Q: What does hybrid DFT (HSE06) give for a N interstitial defect (Nᵢ) in 4H-silicon carbide (4H polytype, charge +2, spin 1/2, about Cs symmetry, nucleus: Si with 4 C at 1.84 to 1.90 Å, 2.67 Å from the atom with the most spin) (remark: the isotropic part lacks core polarization)?
A: The principal ²⁹Si hyperfine value (smallest in size) is -18.2 MHz, the principal ²⁹Si hyperfine value (middle in size) is -19.1 MHz and the principal ²⁹Si hyperfine value (largest in size) is -59.4 MHz.

Task: estimate the hybrid DFT (HSE06) result for interstitial Cr in diamond cubic Si [Fd-3m] (charge +1, spin 5/2, about Td symmetry, nucleus: Si with 4 Si at 2.35 to 2.42 Å and 1 Cr at 2.75 Å, 2.75 Å from the atom with the most spin, mean of 6 alike) (remark: the isotropic part lacks core polarization).
Answer: principal ²⁹Si hyperfine value (smallest in size) -1.62 MHz, principal ²⁹Si hyperfine value (middle in size) 2.48 MHz and principal ²⁹Si hyperfine value (largest in size) 2.91 MHz

Q: What does hybrid DFT (HSE06) give for a C–vacancy defect pair (C(Si)–Va(N)) in beta-silicon nitride (charge 0, spin 1/2, on the N site with 3 Si at a mean 1.73 Å, about Cs symmetry, nucleus: Si with 3 N at 1.76 to 1.79 Å, 3.34 Å from the atom with the most spin) (remark: the isotropic part lacks core polarization)?
A: The principal ²⁹Si hyperfine value (smallest in size) is -18.4 MHz, the principal ²⁹Si hyperfine value (middle in size) is -18.5 MHz and the principal ²⁹Si hyperfine value (largest in size) is -22.8 MHz.

Task: estimate the hybrid DFT (HSE06) result for Cr on Si's site in α-quartz SiO2 [P3221] (charge +1, spin 1/2, about C2 symmetry, nucleus: Si with 4 O at 1.59 to 1.69 Å, 3.15 Å from the atom with the most spin, mean of 2 alike) (remark: the isotropic part lacks core polarization).
Answer: principal ²⁹Si hyperfine value (smallest in size) -10.0 MHz, principal ²⁹Si hyperfine value (middle in size) -10.3 MHz and principal ²⁹Si hyperfine value (largest in size) -13.6 MHz